[r²SCAN on r²SCAN+rVV10 geometries] α-cristobalite SiO2(101) slab with single (Q3) silanols at a coverage of 4.9 nm⁻², C atom (in C4H11N2Sb; bonded to 2 H and N) of the adsorbed product of the step O-Sb(NMe2)2* + H → O-Sb(NMe2)(NMeCH2)* + H2 (earlier: Sb(NMe2)3 binds at O-H and loses NMe2 as HNMe2), θ = 0.61 nm⁻² (remark: the product may have lower forms): ground-state QTAIM charge of C = 0.37 e, on-site spin magnetic moment μs of C (ground state, no core hole) = 0.35 Bohr magnetons
[r²SCAN ΔSCF] amorphous In-Ga-Zn-O (In:Ga:Zn = 2:1:2), metal with a share of the trapped electrons at an O vacancy holding one H (charge -1; with two electrons trapped on metals) (remark: not checked against measurements; a learned potential made the glass; without the cell's charged background, about 0.2 eV higher per unit of positive charge; most sites may ionize in a larger cell; some sites aren't minima in HSE06; some sites include a lasting rearrangement of the glass; most sites are probably less stable than at charge +1): mean Ga 2p core-level binding-energy shift over 8 Ga sites (relative to the Ga mean in the defect-free film) = -0.50 eV, min. ΔBE(Ga 2p) (8 Ga sites, vs. mean Ga BE of the defect-free film) = -0.70 eV, highest gallium 2p binding-energy shift among the 8 sites occupied by gallium, with that element's mean in the defect-free film taken as zero = -0.32 eV, mean In 3d core-level binding-energy shift over 28 In sites (relative to the In mean in the defect-free film) = -0.31 eV, min. ΔBE(In 3d) (28 In sites, vs. mean In BE of the defect-free film) = -0.82 eV, highest indium 3d binding-energy shift among the 28 sites occupied by indium, with that element's mean in the defect-free film taken as zero = 0.08 eV
[DD-r²SCAN] diamond cubic Si in #227, Cr interstitial neighboring a substitutional Al impurity, μ_tot(q = +1) = 4 μB, μ_tot(q = 0) = 5 μB (remark: such values missed their lab check): vertical PL energy, conduction band electron captured by the defect at q = +1 = 0.82 eV, vertical electron photoionization energy of the defect in charge state 0 = 0.94 eV, vertical emission energy for radiative hole capture at charge state 0 = 0.21 eV, Franck-Condon photoionization energy for hole release from charge +1 = 0.33 eV
[DFT (r2SCAN)] Zn at the Ir(111)/TaN(0001) coincidence interface with Ta-terminated WC-type TaN, area per solute 1.02 nm², supercell with 16:13 surface cells, rotation angle 13.9°, in-plane strains in TaN of 2.7% and 2.7% (remark: not checked against measurements; an idealized interface, with no sites tried inside the TaN; the host has moments that may be an artifact; the conductor would break within itself first): free-surface segregation energy of a solute from a substitutional site in bulk Ir to the Ir fracture surface (negative if bound) = -0.80 eV